Computed values

rhombohedral MnAl$_2$TiO$_6$ in R3 (cell parameters taken from MnNi$_2$TiO$_6$) was studied in PBEsol, where its maximum site-projected spin moment equals 4.311 μB.

Within LDA (VWN), tetragonal HfZr$_2$MoO$_8$ in P$\bar{4}$m2 is found to have a maximum site-projected spin moment of 1.392 μB.

Within LDA, monoclinic MnSnS$_2$ in C2/m is found to have a maximum site-projected spin moment of 4.343 μB.

Within PBE, monoclinic V$_3$Mn$_2$SbAs$_3$ in P2/m is found to have a maximum site-projected spin moment of 2.480 μB.

Within PBE, K4Ni7Si2 in R-3m is found to have a maximum site-projected spin moment of 0.150 μB.

Within HSEsol, a free-standing 2D crystal of NiSnO$_2$Cl$_2$ (uniaxial strain of +0.75% parallel to the shortest primitive vector) is found to have a maximum site-projected spin moment of 1.662 μB.

Within PBEsol, a sheet of TiCl3 is found to have a maximum site-projected spin moment of 0.820 μB.

MnSnTa2O8 in C2/m (spins alternating (001) planes) was studied in PBEsol, where its maximum site-projected spin moment equals 4.413 μB and its energy referenced to the solution from a ferromagnetic initial guess equals -1.80 meV per Mn atom.